Calculated properties

According to GGA-PBEsol, the band of the Si-Cl stretch of Cl bonded to Si (2 modes per cell) at the reacting site after the step SiH2Cl2(g) → SiH2Cl* + Cl* (at two bonded surface atoms (bare Si and bare Ge)) on H-terminated Si(110) (apart from the reaction site) (supercell cross-section 1.3 nm²) (remark: not checked against measurements; the product may have lower forms; rough, from few k-points) has an infrared intensity (per cell, summed over both in-plane directions) of 92 km/mol.
According to rev-vdW-DF2, the band of the torsion of OH bonded to Hf (one mode per cell) at the reacting site after the step O-Hf(NEtMe)(OH)2* + H2O → O-Hf(OH)3* + HNEtMe (earlier: Hf(NEtMe)4 binds at O-H and loses NEtMe as HNEtMe, then H2O replaces the grafted group's NEtMe with OH, releasing HNEtMe (twice)) on α-cristobalite SiO2(101) surface with 4.9 single silanol groups per nm² (supercell cross-section 1.6 nm²) (remark: not checked against measurements; the product may have lower forms; less sure, as it couples to atoms that were held) has an infrared intensity (per cell, field normal to the surface) of 20 km/mol.
At the HSE06-D3(BJ) level, the band of the antisymmetric deformation of CH3 bonded to Si (6 modes per cell) at the reacting site after the step N-H* + SiMe3(NMe2) → N-SiMe3* + HNMe2 on β-Si3N4(10-10) with surface densities of 4.5 nm⁻² for NH2 and 4.5 nm⁻² for NH (supercell cross-section 1.3 nm²) (remark: not checked against measurements; the product may have lower forms) shows an infrared intensity (per cell, field normal to the surface) of 6.2 km/mol.